First-principles data

## CoPt, (001)-oriented film, about 7 Å thick, with Pd for the outermost Pt
DFT-LDA results
near-Fermi-level density of states (DOS, window half-width ≈ 0.2 eV): 1.131 states/eV per atom
spin polarization near the Fermi level: -56.71 %
maximum local spin moment: 1.760 μ_B

## tetragonal FrLiZnPo₂ (space group I-4m2)
SG4 results
remark: doubtful: it includes the strain energy of another functional's geometry
enthalpy of formation: -0.61 eV atom⁻¹

## triclinic SnC₂N₂S₂ (space group P-1), Cl-on-S substitution (Cl_S) (site 1 of 2), 1 in 8
HSE results
calculated E_gap (HOMO-LUMO): 1.875 eV
total spin moment m_s of the cell: 1 μ_B
maximum local spin moment: 0.323 μ_B

## Au4AgZn2Al (space group R-3m), neutral Al-on-Ag antisite, 32-atom cell
BEEF-vdW results
near-Fermi-level density of states (DOS, window half-width ≈ 0.4 eV): 0.259 states/eV per atom